optB88-vdW gives copper monobromide-IV a theoretical band gap of 1.14 eV. In the lab, CuBr (zinc blende, F-43m) shows a band gap of 2.91 eV (300 K).
PBE0@PBE predicts that Cd3S2Se (P3m1) (-2% biaxial strain in the (0001) plane) has a theoretical band gap of 2.18 eV.
rSCAN predicts that a 2D slab of C (carbon) (+0.5% in-plane uniaxial strain perpendicular to the shortest lattice vector) has a theoretical band gap of 0.00 eV.
DFT (PBEsol) gives the platinum cobalt silicide PtCo2Si3 (P4/mmm) a theoretical band gap of 0.00 eV.
hybrid DFT (HSE06) predicts that GaP (F-43m) (on the lattice of InP) has a theoretical band gap of 0.36 eV. In experiments on unstrained GaP (phase not stated), the band gap is 2.26 eV (indirect, approximate).
DFT (PBE) predicts that intermetallic ZrPdSn (F-43m) has a theoretical band gap of 0.50 eV.
r2SCAN+rVV10 gives PbTiO3 (lead titanium oxide) (Amm2) (using the PbZrO3 cell parameters) a theoretical band gap of 2.77 eV.
mBJ gives Al4AsP3 (P-43m) a theoretical band gap of 2.09 eV.
GW (G0W0 from PBE) predicts that GeSi3 (P-4m2) has a theoretical band gap of 0.87 eV.
revPBE+D3(BJ) predicts that Sb2STe2 (R3m) has a theoretical band gap of 0.22 eV.
HSEsol gives LiBiHfTiO6 (F-43m) (under 12 GPa pressure) a theoretical band gap of 2.59 eV.
HSE06@PBE gives beta-TaNO (P21/c) ((010) in-plane biaxial strain of +0.8%) a theoretical band gap of 3.28 eV. Experimentally, unstrained TaNO (P21/c) has a band gap of 2.5 eV.